Relaxed structures from a DFT study of As on N's site at the threading screw (c-type) dislocation in AlN (P63mc)

They can include metastable forms and reference structures, such as a clean host or a free molecule. Learned potentials proposed many of the starting structures, and made any amorphous part.

The defect in the dipole's cell (Al336AsN335, charge -1, net moment 1 μB), relaxed in r2SCAN:
672
Lattice="17.0646 -18.8737 2.4891 20.2065 18.8737 -2.4891 0 0 9.9566" pbc="T T T"
N 26.655 11.682 -1.415
N 17.392 11.668 -1.297
N 15.864 14.327 -1.254
N 20.476 11.689 -1.185
N 23.566 11.695 -1.227
N 18.935 14.398 -1.057
Al 14.234 9.893 -0.996
N 22.029 14.401 -1.024
Al 26.676 9.877 -0.879
Al 15.799 7.224 -0.813
Al 25.112 7.191 -0.77
Al 15.811 12.538 -0.779
N 20.476 17.102 -0.756
Al 17.36 9.879 -0.744
Al 23.567 9.887 -0.691
Al 25.132 12.576 -0.666
Al 17.339 4.505 -0.561
Al 23.56 4.491 -0.565
Al 18.9 7.187 -0.646
Al 22.007 7.188 -0.634
Al 20.462 9.883 -0.643
Al 18.917 12.578 -0.591
Al 22.023 12.581 -0.555
Al 20.445 4.495 -0.487
Al 17.361 15.26 -0.448
Al 20.474 15.273 -0.352
N 34.385 1.808 -0.207
N 4.921 4.514 -0.093
Al 1.815 0.886 0.117
Al 4.91 0.887 0.109
N 31.192 1.829 0.125
N 7.983 4.629 0.109
Al 14.101 -0.921 0.195
Al 35.971 0.881 0.177
N 9.336 2.089 0.188
N 32.845 4.513 0.226
Al 7.949 0.932 0.264
Al 32.792 0.893 0.335
N 9.599 7.226 0.415
Al 15.761 -3.582 0.488
Al 25.062 -3.578 0.487
Al 6.46 3.604 0.495
N 11.07 -4.507 0.605
Al 29.606 -1.458 0.64
N 11.156 4.519 0.598
N 11.16 9.92 0.566
N 29.771 -4.509 0.731
Al 11.062 1.509 0.683
N 29.712 4.516 0.657
Al 12.663 -3.53 0.826
Al 7.982 6.365 0.82
N 12.707 7.219 0.774
Al 26.597 -6.333 0.914
Al 28.062 -3.743 0.925
Al 31.314 3.548 0.922
Al 9.449 3.786 0.895
N 28.186 7.198 0.861
N 14.261 9.911 0.904
N 12.866 1.973 1.04
N 26.638 9.881 1.021
N 7.991 -4.486 1.064
N 28.095 1.861 1.084
N 26.575 4.537 1.056
N 14.273 4.562 1.101
N 15.812 7.215 1.087
N 25.068 7.207 1.126
N 15.835 12.582 1.114
Al 11.136 -6.292 1.182
N 31.431 -1.923 1.18
N 9.576 -1.733 1.235
Al 11.117 6.32 1.18
N 17.37 9.892 1.153
N 23.543 9.902 1.209
N 25.104 12.598 1.236
Al 9.577 -8.998 1.316
Al 29.741 -6.286 1.316
N 17.332 4.477 1.338
N 23.51 4.497 1.335
Al 29.778 6.283 1.272
N 18.896 7.182 1.253
N 21.983 7.192 1.266
Al 12.674 9.015 1.338
N 20.456 9.894 1.256
N 18.927 12.598 1.308
N 22.013 12.602 1.344
N 4.919 -4.476 1.361
N 20.424 4.478 1.413
N 17.398 15.297 1.444
Al 9.575 -3.617 1.519
N 6.446 -1.774 1.543
N 25.015 1.824 1.467
Al 28.164 3.671 1.495
Al 28.225 8.978 1.459
Al 14.231 11.706 1.508
N 20.481 15.301 1.545
Al 8.027 -6.303 1.556
N 15.753 1.752 1.574
N 18.856 1.772 1.649
N 21.952 1.779 1.631
Al 12.697 3.692 1.565
Al 26.647 6.317 1.608
Al 14.232 6.352 1.585
Al 15.789 9.011 1.639
Al 31.344 -3.645 1.689
N 3.371 -1.77 1.693
N 34.419 -1.765 1.708
Al 25.106 8.989 1.71
Al 26.663 11.649 1.669
Al 17.33 6.298 1.814
Al 23.544 6.302 1.834
Al 18.901 8.983 1.81
Al 22.006 8.989 1.834
Al 17.362 11.676 1.78
Al 15.817 14.359 1.801
Al 6.484 -3.609 1.929
N 20.378 -0.922 1.948
N 23.44 -0.926 1.939
N 26.344 -0.85 1.904
Al 29.412 0.973 1.943
Al 15.762 3.61 1.913
Al 25.082 3.631 1.894
Al 20.441 6.292 1.901
Al 20.465 11.681 1.892
Al 23.568 11.683 1.852
N 17.276 -0.929 1.977
N 1.811 0.925 2.018
N 4.913 0.933 2.014
Al 18.922 14.372 2.023
Al 3.377 -3.601 2.098
N 14.076 -0.975 2.115
N 7.954 0.947 2.128
Al 26.531 0.947 2.073
N 35.962 0.926 2.071
Al 18.872 3.602 2.059
Al 21.981 3.603 2.05
Al 22.027 14.375 2.054
N 18.857 -3.614 2.244
Al 7.894 -0.881 2.237
Al 10.675 -0.704 2.217
N 29.248 -0.725 2.176
Al 14.124 0.949 2.187
N 32.773 0.944 2.247
N 21.969 -3.616 2.252
Al 32.753 -0.968 2.326
Al 17.299 0.911 2.323
Al 20.41 0.911 2.334
Al 23.511 0.916 2.277
Al 20.477 17.068 2.314
N 15.753 -14.378 2.449
N 18.875 -14.375 2.351
N 20.424 -6.298 2.432
N 15.743 -3.62 2.383
N 25.087 -3.605 2.393
Al 1.818 -0.909 2.406
Al 4.909 -0.909 2.356
Al 35.971 -0.913 2.42
N 10.979 1.013 2.45
N 6.478 3.628 2.401
N 17.318 -11.69 2.526
N 20.429 -11.676 2.496
N 18.873 -8.991 2.523
N 17.314 -6.303 2.488
N 23.544 -6.295 2.53
N 23.526 -11.633 2.617
N 15.767 -9.005 2.636
N 21.982 -8.973 2.557
Al 18.841 -1.782 2.645
Al 21.928 -1.779 2.639
N 14.206 -11.68 2.702
N 25.106 -8.971 2.748
N 14.208 -6.343 2.691
N 12.635 -3.682 2.731
Al 15.725 -1.769 2.72
Al 24.976 -1.756 2.718
Al 3.361 1.784 2.696
N 8.027 6.339 2.719
N 26.66 -6.273 2.815
N 28.195 -3.552 2.811
Al 27.862 -1.651 2.783
Al 6.442 1.792 2.79
Al 34.393 1.752 2.833
N 9.552 3.708 2.753
N 31.314 3.689 2.818
Al 17.324 -15.296 2.901
Al 20.428 -15.291 2.874
N 12.647 -8.996 2.889
Al 20.419 -4.478 2.897
Al 18.879 -12.596 3.047
N 11.083 -11.679 2.996
Al 17.32 -4.482 2.959
Al 23.53 -4.47 2.975
Al 4.912 4.492 2.982
Al 14.213 -15.303 3.073
Al 15.776 -12.602 3.15
Al 21.975 -12.578 3.092
Al 20.429 -9.883 3.114
Al 18.879 -7.185 3.068
Al 21.977 -7.168 3.095
N 11.089 -6.306 3.082
Al 9.492 1.863 3.056
N 11.157 6.291 3.08
Al 17.334 -9.902 3.151
Al 23.52 -9.853 3.232
N 9.539 -8.991 3.215
Al 15.789 -7.21 3.194
N 29.789 -6.229 3.216
Al 14.239 -4.543 3.175
Al 7.977 4.536 3.24
N 29.736 6.292 3.172
N 12.713 8.983 3.239
Al 14.232 -9.898 3.331
Al 25.081 -7.163 3.285
Al 26.637 -4.436 3.278
Al 12.721 -1.962 3.321
Al 32.899 4.524 3.28
Al 12.674 -12.592 3.39
N 9.433 -3.723 3.388
Al 31.375 1.943 3.399
N 28.038 3.763 3.378
N 28.196 8.988 3.359
N 14.298 11.661 3.406
Al 26.638 -9.853 3.489
Al 12.682 -7.21 3.48
N 7.966 -6.329 3.456
N 12.662 3.532 3.462
N 14.246 6.279 3.479
N 26.596 6.349 3.509
Al 9.566 7.21 3.485
N 15.818 8.973 3.538
Al 11.126 -9.904 3.624
Al 28.198 -7.148 3.611
N 31.404 -3.532 3.599
N 25.083 9.004 3.61
Al 11.128 9.905 3.644
N 26.647 11.67 3.57
Al 11.105 -4.521 3.671
N 29.609 1.491 3.665
Al 11.072 4.511 3.696
Al 29.739 4.472 3.722
N 17.345 6.269 3.713
N 23.525 6.29 3.737
N 18.917 8.97 3.709
N 22.003 8.987 3.735
N 17.401 11.663 3.675
N 15.906 14.347 3.691
Al 9.573 -7.216 3.84
Al 29.747 -4.408 3.803
N 6.444 -3.573 3.839
N 10.966 -1.362 3.81
N 15.775 3.565 3.803
N 25.04 3.602 3.806
N 20.44 6.274 3.8
N 20.479 11.686 3.793
N 23.564 11.701 3.752
N 26.504 0.92 3.944
Al 12.662 7.202 3.864
Al 28.216 7.19 3.931
N 18.958 14.385 3.923
N 3.361 -3.571 3.997
N 18.871 3.574 3.957
N 21.961 3.579 3.951
Al 14.239 9.878 3.985
N 22.041 14.401 3.955
N 7.915 -0.862 4.084
N 14.11 0.867 4.1
Al 27.939 2.051 4.14
Al 26.669 9.871 4.104
Al 7.98 -4.597 4.181
Al 9.294 -2.056 4.213
N 17.288 0.877 4.216
N 20.398 0.881 4.234
N 23.48 0.883 4.181
Al 14.191 4.493 4.155
Al 26.588 4.595 4.185
Al 15.777 7.19 4.165
Al 25.085 7.221 4.213
Al 17.355 9.869 4.231
Al 15.829 12.545 4.182
N 20.525 17.102 4.215
N 1.821 -0.876 4.303
N 4.899 -0.873 4.255
N 32.862 -0.875 4.252
N 35.999 -0.872 4.309
Al 12.442 1.768 4.257
Al 18.887 7.183 4.33
Al 21.991 7.195 4.347
Al 20.457 9.882 4.335
Al 23.559 9.897 4.289
Al 25.132 12.58 4.313
Al 4.919 -4.504 4.44
Al 17.306 4.494 4.415
Al 23.521 4.51 4.419
Al 18.923 12.57 4.389
Al 22.025 12.583 4.424
N 18.861 -1.815 4.543
N 21.945 -1.815 4.538
Al 20.422 4.497 4.491
Al 17.402 15.261 4.521
N 15.787 -1.827 4.614
N 25.008 -1.813 4.622
N 3.392 1.813 4.596
Al 15.694 1.805 4.594
Al 25.04 1.826 4.593
Al 20.493 15.273 4.622
Al 31.368 -1.876 4.653
Al 6.448 -1.807 4.681
Al 34.431 -1.809 4.729
N 6.527 1.815 4.691
Al 18.846 1.808 4.72
Al 21.956 1.812 4.711
N 34.447 1.81 4.734
N 17.322 -15.264 4.8
N 20.434 -15.259 4.774
N 20.432 -4.502 4.798
Al 3.369 -1.807 4.777
N 18.882 -12.579 4.947
N 17.323 -4.512 4.858
N 23.567 -4.501 4.879
Al 26.614 -0.868 4.931
N 9.705 1.865 4.914
N 4.943 4.503 4.885
N 14.204 -15.269 4.969
N 15.766 -12.582 5.05
N 21.992 -12.564 4.993
N 20.439 -9.881 5.015
N 18.882 -7.197 4.969
N 21.997 -7.183 4.996
Al 20.407 -0.882 5.029
Al 23.481 -0.867 5.042
N 17.331 -9.901 5.051
N 23.549 -9.862 5.131
N 15.787 -7.234 5.093
N 14.263 -4.622 5.07
Al 17.328 -0.882 5.05
Al 1.833 0.886 5.095
Al 4.946 0.884 5.097
Al 36.005 0.881 5.149
N 8.059 4.524 5.13
Al 17.318 -17.095 5.211
N 14.214 -9.886 5.231
N 25.123 -7.178 5.182
N 26.747 -4.463 5.183
N 12.909 -2.082 5.154
As 29.07 -1.341 5.23
Al 14.297 -0.926 5.224
Al 8.137 0.926 5.192
N 31.498 1.962 5.248
N 32.888 4.565 5.181
N 12.66 -12.547 5.285
Al 18.882 -3.58 5.323
Al 21.988 -3.577 5.324
Al 18.878 -14.396 5.428
N 26.673 -9.872 5.388
N 12.652 -7.214 5.382
Al 15.787 -3.598 5.449
Al 32.949 0.887 5.352
N 9.61 7.204 5.383
Al 15.774 -14.404 5.526
N 11.095 -9.896 5.524
N 28.251 -7.184 5.511
Al 20.433 -6.276 5.511
Al 25.102 -3.559 5.479
Al 6.482 3.586 5.489
N 11.159 9.886 5.542
Al 17.333 -11.702 5.604
Al 20.428 -11.684 5.573
Al 18.883 -8.987 5.6
Al 21.978 -8.968 5.638
Al 17.338 -6.29 5.563
Al 23.538 -6.267 5.613
N 11.092 -4.512 5.569
N 11.176 4.511 5.589
N 29.728 4.488 5.629
Al 23.516 -11.657 5.703
Al 15.796 -9.01 5.717
N 9.544 -7.207 5.74
N 29.909 -4.534 5.716
Al 11.187 -1.498 5.658
Al 29.745 1.281 5.653
Al 14.237 -11.685 5.778
Al 25.086 -8.967 5.822
Al 14.268 -6.356 5.784
Al 9.581 3.537 5.815
Al 8.019 6.304 5.79
N 12.705 7.196 5.76
N 28.188 7.201 5.832
Al 26.652 -6.269 5.875
Al 12.799 -3.778 5.86
N 14.271 9.873 5.884
Al 12.68 -9.006 5.967
Al 28.299 -3.67 6.011
N 9.383 -1.965 6.024
N 27.987 1.923 5.973
Al 31.4 3.677 5.95
N 14.261 4.49 6.038
N 26.65 9.899 6.004
Al 11.122 -11.697 6.08
Al 11.134 -6.311 6.147
N 7.979 -4.554 6.085
N 26.597 4.545 6.087
N 15.81 7.185 6.06
N 25.074 7.212 6.112
N 17.381 9.862 6.129
N 15.872 12.515 6.08
N 12.674 1.741 6.202
Al 11.113 6.294 6.17
Al 29.776 6.279 6.23
N 18.902 7.173 6.231
N 21.992 7.185 6.247
N 20.462 9.888 6.236
N 23.55 9.906 6.189
N 25.117 12.608 6.212
Al 9.578 -9.003 6.293
Al 29.78 -6.306 6.301
N 4.922 -4.47 6.339
N 17.335 4.476 6.317
N 23.526 4.476 6.319
Al 12.676 8.992 6.317
N 18.937 12.586 6.29
N 22.023 12.602 6.323
N 20.433 4.473 6.392
Al 28.232 8.984 6.436
N 17.41 15.285 6.428
Al 9.555 -3.683 6.545
N 25.076 1.742 6.495
N 15.802 1.778 6.498
Al 12.675 3.623 6.493
Al 28.183 3.641 6.528
Al 14.227 6.303 6.539
Al 14.254 11.66 6.483
N 20.495 15.3 6.521
Al 8.021 -6.346 6.559
N 31.661 -1.813 6.568
N 34.571 -1.781 6.63
N 6.499 -1.744 6.577
N 18.876 1.772 6.621
N 21.974 1.768 6.613
Al 26.655 6.327 6.603
Al 15.795 8.983 6.614
Al 26.688 11.681 6.647
Al 31.423 -3.666 6.729
N 3.399 -1.766 6.677
Al 25.115 8.999 6.691
Al 17.335 6.293 6.793
Al 23.555 6.291 6.814
Al 18.911 8.971 6.789
Al 22.014 8.985 6.813
Al 17.385 11.639 6.76
Al 23.58 11.688 6.83
Al 15.884 14.255 6.809
Al 6.493 -3.604 6.909
N 26.694 -1.038 6.924
N 20.415 -0.925 6.929
N 23.512 -0.934 6.932
Al 15.77 3.612 6.89
Al 25.104 3.59 6.871
Al 20.448 6.286 6.88
Al 20.476 11.676 6.872
N 17.325 -0.93 6.955
N 1.841 0.928 6.996
N 4.959 0.935 6.993
Al 18.88 3.6 7.034
Al 21.991 3.595 7.033
Al 18.94 14.365 6.999
Al 22.042 14.376 7.032
N 17.341 -17.062 7.11
Al 3.387 -3.598 7.08
N 14.292 -0.938 7.088
Al 26.697 0.875 7.058
N 36.009 0.93 7.055
N 8.163 0.982 7.113
N 18.874 -3.615 7.224
N 21.986 -3.621 7.224
Al 8.13 -0.944 7.183
Al 30.305 -0.701 7.25
Al 11.564 0.725 7.184
Al 14.351 0.889 7.197
N 32.945 0.921 7.229
N 18.887 -14.376 7.329
Al 4.954 -0.905 7.339
Al 17.339 0.911 7.297
Al 20.431 0.909 7.314
Al 23.539 0.904 7.273
Al 20.507 17.063 7.303
N 15.769 -14.374 7.426
N 20.431 -6.302 7.411
N 25.111 -3.654 7.367
N 15.768 -3.623 7.355
N 11.273 -0.992 7.417
Al 1.854 -0.906 7.386
Al 33.115 -0.91 7.383
Al 36.058 -0.91 7.405
N 6.5 3.624 7.385
N 17.326 -11.689 7.505
N 20.438 -11.683 7.475
N 18.878 -8.994 7.502
N 21.988 -8.987 7.537
N 17.323 -6.306 7.464
N 23.545 -6.307 7.512
N 23.548 -11.671 7.599
N 15.773 -9 7.617
Al 18.874 -1.784 7.627
Al 21.969 -1.786 7.619
Al 25.088 -1.785 7.639
N 29.847 1.046 7.579
N 14.219 -11.663 7.678
N 25.104 -8.999 7.719
N 14.224 -6.33 7.685
N 12.695 -3.698 7.718
Al 15.801 -1.787 7.742
Al 3.39 1.786 7.671
Al 6.515 1.774 7.725
N 9.609 3.69 7.72
N 8.038 6.346 7.682
N 26.657 -6.346 7.763
N 28.252 -3.785 7.844
Al 34.457 1.782 7.849
N 31.338 3.677 7.826
Al 17.336 -15.296 7.878
Al 20.442 -15.293 7.851
N 12.649 -8.99 7.867
Al 17.334 -4.488 7.934
Al 20.43 -4.481 7.875
Al 14.231 -15.296 8.036
Al 18.885 -12.598 8.026
N 11.091 -11.675 7.982
Al 18.884 -7.188 8.047
N 11.094 -6.282 8.049
Al 23.533 -4.479 7.959
Al 12.753 -1.853 8.017
Al 4.923 4.484 7.964
Al 15.783 -12.597 8.126
Al 21.984 -12.591 8.073
Al 17.338 -9.901 8.131
Al 20.432 -9.889 8.093
Al 21.978 -7.179 8.075
N 11.16 6.311 8.071
N 29.74 6.284 8.132
Al 23.526 -9.881 8.208
N 9.544 -8.976 8.194
Al 15.799 -7.207 8.181
N 29.803 -6.333 8.199
Al 14.269 -4.528 8.202
Al 26.609 -4.546 8.249
Al 28.227 -1.982 8.22
Al 31.347 1.841 8.186
Al 8.006 4.548 8.169
N 12.712 8.994 8.216
Al 14.238 -9.887 8.312
Al 25.074 -7.199 8.256
Al 9.52 1.968 8.309
Al 32.914 4.509 8.29
N 28.2 8.98 8.336
Al 12.697 -12.564 8.373
N 9.587 -3.52 8.442
N 28.196 3.556 8.422
N 12.815 3.73 8.363
N 14.285 6.335 8.44
N 14.272 11.679 8.385
Al 26.635 -9.88 8.465
Al 12.685 -7.201 8.453
N 8.007 -6.272 8.454
N 26.64 6.289 8.495
Al 9.567 7.211 8.469
N 15.823 8.997 8.515
Al 11.127 -9.895 8.604
Al 28.189 -7.193 8.592
N 31.47 -3.797 8.571
N 25.098 8.987 8.588
Al 11.123 9.899 8.622
Al 11.178 -4.503 8.668
Al 11.143 4.524 8.655
Al 29.795 4.491 8.718
N 17.358 6.28 8.696
N 23.544 6.275 8.711
N 18.921 8.973 8.689
N 22.01 8.982 8.712
Al 9.59 -7.198 8.83
Al 29.79 -4.553 8.804
N 6.476 -3.559 8.799
N 29.95 -1.416 8.817
N 11.276 1.374 8.786
N 15.807 3.579 8.8
N 25.083 3.564 8.761
N 20.452 6.273 8.779
Al 12.678 7.217 8.83
N 18.894 3.574 8.934
N 21.987 3.573 8.93
Al 28.23 7.183 8.918
N 3.381 -3.57 8.978
N 26.692 0.822 8.967
N 14.328 0.87 9.046
Al 8.063 -4.488 9.139
N 8.141 -0.86 9.098
Al 28.363 1.755 9.1
Al 26.667 4.493 9.13
N 4.959 -0.871 9.231
N 33.02 -0.876 9.229
N 17.348 0.877 9.196
N 20.431 0.879 9.212
N 23.536 0.873 9.164
Al 12.951 2.062 9.184
Al 14.273 4.6 9.154
Al 31.608 -2.059 9.302
Al 9.817 -1.76 9.25
N 1.847 -0.877 9.285
N 36.035 -0.88 9.306
Al 4.95 -4.493 9.416
N 24.994 -1.853 9.519
N 18.836 -1.813 9.526
N 21.933 -1.821 9.512
Al 25.143 1.798 9.528
Al 6.559 -1.8 9.596
N 15.708 -1.811 9.643
N 3.365 1.815 9.57
N 6.45 1.832 9.621
Al 15.803 1.811 9.635
Al 3.407 -1.806 9.749
Al 18.887 1.809 9.706
Al 21.997 1.805 9.689
N 17.335 -15.259 9.779
N 20.447 -15.258 9.751
N 17.295 -4.503 9.836
N 20.412 -4.502 9.775
Al 34.49 -1.821 9.775
N 14.223 -15.259 9.94
N 18.883 -12.575 9.926
N 18.869 -7.194 9.948
N 23.525 -4.511 9.859
N 12.528 -1.859 9.875
N 15.77 -12.575 10.027
N 21.994 -12.571 9.973
N 17.323 -9.89 10.031
N 20.433 -9.883 9.994
N 21.981 -7.189 9.974
N 27.883 -2.107 10.048
Al 17.292 -0.88 10.039
Al 20.398 -0.884 10.006
Al 23.487 -0.889 9.995
Al 26.504 -0.922 10.045
N 23.538 -9.876 10.106
N 15.761 -7.203 10.078
N 26.585 -4.626 10.134
N 14.182 -4.52 10.093
Al 17.348 -17.088 10.193
N 14.209 -9.882 10.211
N 25.085 -7.226 10.157
N 12.665 -12.558 10.272
Al 18.863 -3.579 10.301
Al 21.965 -3.578 10.306
Al 18.888 -14.392 10.407
N 26.666 -9.879 10.368
N 12.637 -7.203 10.351
Al 15.785 -14.394 10.502
N 11.094 -9.893 10.502
N 28.22 -7.199 10.497
Al 17.325 -6.281 10.546
Al 20.422 -6.275 10.489
Al 17.333 -11.694 10.583
Al 20.43 -11.686 10.552
Al 18.878 -8.984 10.58
Al 21.973 -8.972 10.614
Al 23.524 -6.278 10.585
Al 23.519 -11.664 10.673
Al 15.785 -8.993 10.696
N 9.547 -7.198 10.726
Al 14.239 -11.683 10.761
Al 25.07 -8.989 10.802
Al 14.226 -6.3 10.756
Al 12.677 -8.995 10.944
Al 11.125 -11.695 11.052
N 17.318 -17.063 12.093
